1. gaseous Hf(CF3)(NMe2)3, name: tris(dimethylamido)(trifluoromethyl)hafnium: ωB97M-V//ωB97X-D3(BJ) weight of N-centered 2p orbitals in the vertical-ionization hole orbital 68 %, weight of H-centered 1s orbitals in the vertical-ionization hole orbital 18 %, weight of Hf-centered 5d orbitals in the vertical-ionization hole orbital 8 %, rms radius of the orbital vacated by ionization without geometry relaxation 1.6 angstrom
2. α-cristobalite SiO2(101) with 4.9 Q³ silanols/nm², C atom (in C7H15N2, which has no bond to the surface; bonded to 3 H and C; one of 2 alike) of reacted N,N'-dimethyl-2,4-pentanediimine (enamine) (turned into C7H15N2 (with H from the slab, with no bond to the surface)), at a coverage of 0.61/nm²: PBEsol ΔSCF on r2SCAN+rVV10 geometries (remark: not checked against measurements; other products may be lower) core-level C 1s binding-energy shift (relative to C bonded to 3 H and C in gaseous Hnacnac, a mean over 2 such atoms) 0.62 eV
3. a free-standing (101) film of 8 cation layers cut from polar orthorhombic (Pca21) ZrO2, polar axis c, 1×2 cell, with 1 × (O²⁻ added on the positive face and O²⁻ taken off on the negative face) per 74 Å² cell: r2SCAN on r2SCAN+rVV10 geometries (remark: not checked against measurements; the bare film is only metastable) formation energy per surface charge pair, referenced to the bare film (negative values are favorable) -1.683 eV
4. ordered Hf0.5Zr0.5O2 in Pc, Y_Zr-Y_Zr complex, polar orthorhombic phase, Hf and Zr in alternate (001) planes, charge -1, spin 1/2, about C1 symmetry, nucleus: Y with 7 O at 2.16 to 2.35 Å, part of the defect, 4.43 Å from the atom with the most spin: r2SCAN on HSE06 geometries (remark: this charge is never the stable one) local spin population from Voronoi analysis 0.000 electrons
5. ordered AlSb0.75As0.25 in P-43m, point defect Sn_Sb, ordered alloy: HSE06 (remark: a charge may not be stable; not checked against measurements) highest stable defect charge state 1 e
6. elementary step cyclo[CCH2CH2CCHCH2CHCH]* + O* -> cyclo[CCCH2CH2CCHCH2CH]* + OH* on the Ir(100) surface: RPBE//rev-vdW-DF2 (remark: not checked against measurements) energy of reaction with all species adsorbed separately -0.54 eV
7. single Mn adatom on graphene under 1.5% of biaxial tension: r2SCAN+rVV10 (remark: this method missed its lab check on barriers) E_d (hopping, easiest direction) 0.127 eV
8. wurtzite aluminum nitride in P6_3mc, O_N-Ga_Al complex, charge 0, spin 1/2, about Cs symmetry, nucleus: O with 3 Al at 1.81 to 1.83 Å, part of the defect, 2.51 Å from the atom with the most spin: DD-PBE0 on HSE06 geometries (remark: this charge is never the stable one) isotropic ¹⁷O hyperfine constant A_iso -197 MHz, axial component of the ¹⁷O hyperfine tensor, (A∥ − A_iso)/2 -18.7 MHz, ¹⁷O quadrupole coupling constant 3.14 MHz, local spin population from Voronoi analysis 0.154 electrons
9. formation of Ti(CH2)Cl3 and H2O from Ti(CH3)Cl3 and OH via gas-phase abstraction: r2SCAN-D4//ωB97X-D3(BJ) (remark: the same calculation in ωB97M-V missed its lab check on transition metals' reaction enthalpies) heat of reaction ΔH at 298 K -80.4 kJ mol⁻¹
10. a Si vacancy near the interface of SiO2 on relaxed Si0.5Ge0.5(001), 0.8 Å into the Si0.5Ge0.5 from interface 2, at a site bonded to 1 Ge + 2 O + 1 Si: r2SCAN (remark: one site in one model; the defect moves or rebonds away from this site; the same calculation in HSE06 missed its lab check) effective correlation energy U_eff at charge state -1 0.42 eV
11. gas-phase reaction between MoO2Cl2 and H2S yielding the addition product MoO(OH)(SH)Cl2: CCSD(T)//ωB97X-D3(BJ) (remark: not checked against measurements) heat of reaction ΔH at 298 K 32.3 kJ mol⁻¹
12. post-reaction complex of the gas-phase protolysis Ni(CH2CHCH2)2 + CH3CH2OH → Ni(CH2CHCH2)(CH3CH2O) + CH3CHCH2, spin multiplicity 1: PBE0-D3(BJ)//ωB97X-D3(BJ) (remark: not checked against measurements) relative enthalpy ΔH at 298 K (isolated reactants taken as zero) -8.4 kJ mol⁻¹
13. IrAl in Pm-3m, Sn diffusing by the vacancy mechanism, substitutional on the Al site, paired with V_Al: r2SCAN (remark: not checked against measurements; the ideal crystal is unstable in this method; an upper bound; activation energies built on it missed their lab check) migration barrier in all three dimensions 2.32 eV, peak energy of the highest impurity–vacancy exchange step, measured from the most strongly bound impurity–vacancy pair 2.23 eV
14. amorphous In-Ga-O with In:Ga = 1:5, Ga atom (with a share of the trapped electrons; neighbours O at 1.89, 1.91 and 1.94 Å; nearest metal Ga at 2.47 Å; 2.8 Å from the defect) at interstitial H (charge -1; as a hydroxyl; nearest metals Ga at 2.6 Å, In at 2.7 Å, Ga at 2.8 Å, Ga at 3.1 Å and Ga at 3.2 Å): HSE06 ΔSCF on r2SCAN geometries (remark: not checked against measurements; a learned potential made the glass; metals trap two of the electrons, and in HSE06 such forms are almost never as stable as charge +1; includes a lasting rearrangement of the glass; without the cell's charged background, about 0.2 eV higher per unit of positive charge) Ga 2p BE shift vs. mean Ga BE of the defect-free film -0.32 eV
15. BP (boron phosphide) in F-43m, substitutional As solute on the B site at a coherent (111) twin boundary, ortho-twin, in the 0 charge state: r2SCAN (VASP) Bader charge of As at the site nearest the fault plane 0.1 e, minimum As–P separation for the site nearest the fault plane 2.275 angstrom, off-site shift Δr(As) at the site closest to the fault 0.05 angstrom, Q_Bader(As), far from the fault 0.1 e, minimum As–P distance far from the fault plane 2.284 angstrom, distance of the As atom from its ideal site in the bulk-like region far from the fault 0.01 angstrom
16. regular Hf–O bond, near-interface, HfO2 on GaAs(110), 1.8 Å into the amorphous HfO2 from interface 1, the upper (110) face of GaAs against HfO2, total charge 0, reaction: Hf-O + H2 → Hf-H + H-O: HISS + transition-state theory with a kT/h prefactor (remark: one path at one site in one model; the products have a lower arrangement; not checked against measurements) log10 k_−1 (k_−1 in s⁻¹, reverse step, ZPE-corrected) at 125 °C 9.6, log10 k_−1 (k_−1 in s⁻¹, reverse step, ZPE-corrected) at 400 °C 11.2
17. monoclinic gallium oxide, Si_Ga-Li_Ga complex, charge 0, spin 1/2, on the Ga site with 4 O at a mean 1.84 Å and the Ga site with 4 O at a mean 1.84 Å, about C1 symmetry, nucleus: Ga with 4 O at 1.83 to 1.87 Å, 3.34 Å from the atom with the most spin: HSE06 (remark: the isotropic part lacks core polarization) smallest-magnitude principal value of the ⁶⁹Ga hyperfine tensor -13.6 MHz, intermediate-magnitude principal value of the ⁶⁹Ga hyperfine tensor -15.0 MHz, gallium-69 hyperfine parameter along the principal axis of strongest coupling -15.2 MHz
18. breaking of the Si-O bond in SiF3-OAl(OH)3⁻ by HF in aqueous solution, with the anion as a cluster model of a silicate of Al, with 3 extra explicit water molecules and 1 M etchant, via an associative route: ωB97M-V/SMD//B3LYP-D4 (remark: this method missed its lab check; includes the metal's uptake of water; the metal may hold too few waters; forms with a further bridge, which can be much lower, were left out) G_rel of the reactant complex (RC) at 25 °C, with the infinitely separated reactants set to zero 4.4 kJ mol⁻¹, Gibbs free energy of the first transition state (Si-F bond formation) relative to the separated reactants at 25 °C 20.3 kJ mol⁻¹, Gibbs free energy of the first intermediate (adduct) relative to the separated reactants at 25 °C -11.0 kJ mol⁻¹, ΔG(TS2, 2 H transfers) vs. separated reactants at 25 °C 6.6 kJ mol⁻¹, ΔG of the second intermediate vs. separated reactants (adduct, 25 °C) -2.7 kJ mol⁻¹, ΔG(TS3, Si–O formation) vs. separated reactants at 25 °C 8.4 kJ mol⁻¹
19. reaction AlH2Br* → AlH2* + Br* on Al-terminated D023-ZrAl3(110): RPBE//rev-vdW-DF2 (remark: this method puts whole depositions too far uphill) energy of reaction with all species adsorbed separately 0.13 eV
20. bare InAs(111)B-(2×2), neutral Zn atom on In's site, 1.92 nm² simulation cell: r2SCAN+rVV10 (remark: this method missed its lab check) total-energy difference E_2nd layer − E_6th layer 0.05 eV, segregation energy to the 4th atomic layer from the 6th (negative = energetically favored) 0.05 eV
21. alpha-alumina, point defect Nb_Al, charge -1, spin 3/2, about C3 symmetry, nucleus: Al with 6 O at 1.79 to 2.01 Å, 3.24 Å from the atom with the most spin, mean of 3 alike: HSE06 (remark: the isotropic part lacks core polarization) isotropic ²⁷Al HFCC 4.53 MHz, b(²⁷Al) = (A_∥ − A_iso)/2 0.50 MHz
22. α-quartz GeO2 in P3121, vacancy of Ge next to interstitial H, charge 0, C1 symmetry, local vibrational mode: the highest of 4, mainly a stretch of O-H: r2SCAN single-mode anharmonic fundamental ν_01 3482 1/cm, first-overtone band position including anharmonicity 6778 1/cm, ν_anh(0→1) with D replacing H 2571 1/cm, ν(H)/ν(D) (anharmonic) 1.354, relative anharmonic correction to the harmonic frequency -4.9 %
23. Pt2Si (diplatinum silicide) in I4/mmm, unsupported nanowire of diameter 0.77 nm with its axis along [001], made, Pt12Si6 per period, 18 atoms in total: r2SCAN (remark: magnetic here, unlike the bulk, perhaps spuriously; another spin state competes) highest atom-resolved magnetic moment 0.06 μ_B, lowest signed atom-resolved magnetic moment (positive along the largest moment) 0.00 μ_B, summed site magnetic moments Σm_i per 18-atom cell 0.42 μ_B
24. interstitial O near the interface of amorphous Al2O3 on amorphous InGa3Zn2O8, 1.9 Å into the amorphous InGa3Zn2O8 from interface 1, bonded to 2 Ga + 1 Zn at charge +1, bonded to 1 Ga + 1 In + 1 Zn at charge -2: TASK (remark: one site in one model; the defect moves or rebonds away from this site; its depth differs with its charge; the same calculation in HSE06 missed its lab check) effective correlation energy U_eff at charge state 0 0.96 eV
25. one F atom replacing one O atom in amorphous In-Ga-Zn oxide (In:Ga:Zn atomic ratio 3:1:2), O site, original bond lengths 1.90 Å (Ga), 2.04 Å (In), 2.20 Å (In): HISS (remark: a learned potential made the glass; not checked against measurements; one site in one model) Fermi level, counted upwards from the conduction band minimum, at which the ion takes two electrons and parts into a neutral O vacancy and a distant ion (charge +1) 0.25 eV
26. ZnO (P63mc) with V on 6.25% of the Zn sites (2.6×10²¹ cm⁻³), periodic array of neutral dopants, at the undoped r2SCAN lattice, site symmetry 3m: r2SCAN (remark: not checked against measurements) ⟨d_NN⟩ around V 1.919 angstrom, minimum nearest-neighbor bond length d_min of V 1.917 angstrom, largest distance from V to a nearest neighbor 1.920 angstrom, V off-center displacement 0.04 angstrom, total magnetic moment per dopant 2.06 μ_B, avg. NN bond length of the replaced host atom (undoped) 1.973 angstrom
27. a single Ag adatom on Al(110): r2SCAN+rVV10 (remark: this method missed its lab check on metal adatoms) adatom adsorption energy, E_ads = E(slab+atom) − E(slab) − E(atom) -3.063 eV
28. gaseous ZrF4(NH3), name: amminetetrafluorozirconium: CCSD(T)//ωB97X-D3(BJ) (remark: not checked against measurements; the ion is at best metastable; a dipole-bound anion wouldn't show in this basis) adiabatic electron affinity EA_ad -0.09 eV
29. zinc-blende GaAs in F-43m, Mg on Ga's site next to Si on Ga's site, in its lowest form at each charge: HSE06 formation energy relative to the unstrained crystal at -1.5% hydrostatic volume strain, defect charge 0 21 meV, formation energy relative to the unstrained crystal at +1.5% hydrostatic volume strain, defect charge 0 -22 meV, strain-induced change in formation energy of the defect in charge state 0, most favourable orientation, (001) biaxial strain of -2% 16 meV, strain-induced change in formation energy of the defect in charge state 0, most favourable orientation, (001) biaxial strain of +2% -54 meV, formation energy at -1% strain under [110] uniaxial stress relative to the unstrained crystal, charge state 0, energetically most favourable orientation 4 meV, formation energy at +1% strain under [110] uniaxial stress relative to the unstrained crystal, charge state 0, energetically most favourable orientation -15 meV
30. beta-silicon carbide, point defect Mn_Si, 3C polytype, charge 0, spin 3/2, about Cs symmetry, nucleus: Mn with 4 C at 1.97 to 1.99 Å, part of the defect and with the most spin: DD-PBE0 on HSE06 geometries (remark: transition-metal guests' couplings missed their lab check; the orbital term is left out, and may be large) isotropic ⁵⁵Mn HFC a_iso -67.7 MHz, axial hyperfine constant b(⁵⁵Mn) (A∥ = A_iso + 2b) 27.0 MHz
31. InGaZnO4 (IGZO) in P2/m, Va_In-Al_Zn complex, ordered cation arrangement, at the In site with 6 O nearest neighbours, mean distance 2.19 Å, net magnetization 1 μB in charge state -1 and 0 μB in charge state -2: HSE06 (remark: such energies were too low in their lab check) vertical emission energy for recombination of a conduction band electron with the defect in charge state -1 0.51 eV, E_abs for hole photoemission to the valence band from q = -1 (vertical) 2.51 eV
32. third transition state in the aqueous cleavage of the Si-O bond of Si(CH3)F2-OSiH3 (a cluster model of a low-k organosilicate) by HF2⁻, 3 further explicit waters, etchant at 1 mol/L, associative path; at this point: Si-O breaks: ωB97M-V/SMD//B3LYP-D4 (remark: the vibrations don't confirm a saddle) Wiberg bond order (WBO) of the silicon–oxygen bond to the leaving group 0.14, IAO partial charge of the central Si 1.98 e, IAO-derived partial atomic charge on the O being displaced -0.92 e